ScMg2Zr in P4/mmm by DFT-r2SCAN -> states at the Fermi level 0.86 per eV per atom
Ag3Ga2Sn2 in P-1 by DFT-r2SCAN -> states at the Fermi level 0.33 per eV per atom
U3InLi3Se8 in R-3m, #166 by DFT-r2SCAN -> states at the Fermi level 0.24 per eV per atom
NbTi2P in Pnma, #62 by DFT-r2SCAN -> states at the Fermi level 0.58 per eV per atom
Y2IrAg in Fm-3m by DFT-r2SCAN -> states at the Fermi level 0.56 per eV per atom
Ru2CaAsP in I4mm, #107 by DFT-r2SCAN -> states at the Fermi level 0.26 per eV per atom
Al4Au3Y2Si2 in Cmmm, #65 by DFT-r2SCAN -> states at the Fermi level 0.29 per eV per atom
GaHfCo2 in P4/mmm, #123 by DFT-r2SCAN -> states at the Fermi level 0.28 per eV per atom
Ti4Ta2C3Sb3 in C2/c by DFT-r2SCAN -> states at the Fermi level 0.50 per eV per atom
Pt9ScSb2 in P4/mmm, #123 by DFT-r2SCAN -> states at the Fermi level 0.42 per eV per atom
ScZr2Cu in Immm by DFT-r2SCAN -> states at the Fermi level 0.89 per eV per atom
Zn5Ti4Mg in P4/mmm, #123 by DFT-r2SCAN -> states at the Fermi level 0.38 per eV per atom